HSE06 predicts that interstitial Ni in MgZn3Se4 in P-43m (an ordered alloy) has a distance from the Ni atom to its nearest neighbour, Se (charge +2) of 2.43 Å, a distance from the Ni atom to its nearest neighbour, Se (charge +1) of 2.46 Å and a distance from the Ni atom to its nearest neighbour, Se (charge 0) of 2.36 Å.

rev-vdW-DF2 gives the band of the O-H stretch of hydrogen-bonded OH bonded to Mo and Si (one mode per cell) at the reacting site before the step O-H* + O-MoOCl3* → (O)2MoOCl2* + HCl (earlier: MoOCl4 binds at O-H and loses Cl as HCl) on a-SiO₂ with 4.1 surface OH sites per nm² (lateral cell size 1.5 nm²) (remark: one small patch, and a learned potential made the glass) a mean length of the stretching bonds of 0.990 Å.

r2SCAN on HSE06 geometries predicts that an aluminum–silicon defect pair (Al_Si–Si_C) in 4H-SiC (4H polytype, charge 0, spin 1/2, on the quasi-cubic site of C and the quasi-cubic site of Si, about C3v symmetry, nucleus: Si with 4 C at 1.87 to 1.92 Å, 4.73 Å from the atom with the most spin, mean of 3 alike) has a net spin on the atom (in its Voronoi cell) of 0.014 electrons.

HSE06 predicts that substitutional chromium (Cr_Ge) in diamond-cubic Ge in No. 227 (at the measured lattice, charge -1, spin 3/2, about C3v symmetry, nucleus: Ge with 4 Ge at 2.45 to 2.46 Å, 3.97 Å from the atom with the most spin, mean of 6 alike) (remark: may be spin-contaminated; sensitive to the k-mesh) has a net spin on the atom (in its Voronoi cell) of -0.018 electrons, a net s spin on the atom (in its PAW sphere) of 0.001 electrons, a net p spin on the atom (in its PAW sphere) of -0.008 electrons and a net d spin on the atom (in its PAW sphere) of -0.002 electrons.

optB88-vdW//rev-vdW-DF2 gives CH₃OH* dissociation to CH₂OH* + H* on CO/Ir(211) with 9.1 CO species/nm² (simulation cell of 1.09 nm² in the surface plane) (remark: the same calculation in rev-vdW-DF2 missed its lab check on clean surfaces' barriers) an activation barrier from the adsorbed reactant of 1.06 eV, an energy of the transition state relative to the gas-phase reactant of 0.38 eV and an energy of the transition state less that on the clean surface, both relative to the gas of 0.75 eV.

RPBE//r2SCAN+rVV10 gives the reaction H2Se(g) → SeH* + H* (dissociative adsorption; SeH goes to the Ga atom and H to the P atom) at two bonded surface atoms (bare Ga and bare P) on clean GaP(110) slab (periodic cell with a 1.25 nm² cross section) (remark: r2SCAN+rVV10 missed its lab check on barriers) an activation barrier (from the adsorbed state) of 0.61 eV, a transition-state energy (relative to the separated reactants) of 0.28 eV and a reverse barrier of 1.05 eV.

GGA-PBEsol predicts that Li/P co-doped zinc-blende AlN (16.7% Li and 16.7% P, as fractions of cation sites) (no applied stress, one SQS realization with cell contents Al₃₂Li₈P₈N₄₈) (remark: the same calculation in HSE06 missed its lab check) has a calculated band gap (counting any defect levels) of 1.4 eV.

PBEsol on HSE06 geometries predicts that a nitrogen–nitrogen defect pair (N_O–N_O) in cubic Y₂O₃ in No. 206 (charge +2, spin 1, about C2 symmetry, nucleus: O with 4 Y at 2.18 to 2.37 Å, 3.45 Å from the atom with the most spin, mean of 2 alike) has an isotropic ¹⁷O hyperfine coupling a of -0.26 MHz, an axial ¹⁷O hyperfine coupling b (A∥ = a + 2b) of -0.87 MHz, a quadrupole coupling eQVzz/h of ¹⁷O of -1.04 MHz and a net spin on the atom (in its Voronoi cell) of 0.018 electrons.

r2SCAN+rVV10//rev-vdW-DF2 predicts that the reaction SiH3N(CH3)2* → N(CH3)2* + SiH3* on Si-terminated MnP-type RhSi(011) (axes b < a < c) precovered with 7.6 Cl per nm² (simulation cell of 1.58 nm² in the surface plane) (remark: the same calculation in rev-vdW-DF2 missed its lab check on clean surfaces' barriers; the layer rearranges into a higher form than its reference, and a lower one may exist) has an activation barrier from the adsorbed reactant of 0.52 eV.

HSE06-D3(BJ)//r2SCAN+rVV10 gives the reaction O-H* + GeMe4 → O-GeMe3* + CH4 (first ligand exchange) on hydroxylated α-Al2O3(0001), with 15.3 bridging OH per nm² (1.37 nm² cell) a lowest unoccupied level of the slab (after the step, with any gaseous product gone, relative to vacuum) of -0.70 eV.

HSE06 on r2SCAN geometries predicts that an O atom (bonded to 4 In; 3.31 Å from the defect) at an O vacancy (charge +2; the missing O was bonded to 2 In and 1 Zn; nearest metals Zn at 1.7 Å, In at 2.5 Å, In at 2.6 Å, In at 3.4 Å and In at 3.5 Å) in non-crystalline In–Ga–Zn oxide with [In]:[Ga]:[Zn] = 10:1:1 (remark: such values missed their lab check; a learned potential made the glass) has a quadrupole coupling C_Q of ¹⁷O of 1.97 MHz.

r²SCAN predicts that an indium–tantalum defect pair (In_Hf–Ta_Hf) in monoclinic HfO₂ (q = 0) has a Bader charge of O (mean over 2 atoms 3.1 Å from the defect's centre) of -1.34 e, a Bader charge of O (one atom 3.3 Å from the defect's centre) of -1.32 e, a Bader charge of O (one atom 3.4 Å from the defect's centre) of -1.33 e, a Bader charge of O (one atom 3.8 Å from the defect's centre) of -1.33 e, a Bader charge of O (one atom 3.9 Å from the defect's centre) of -1.34 e and a Bader charge of Hf (one atom 4.4 Å from the defect's centre) of 2.65 e.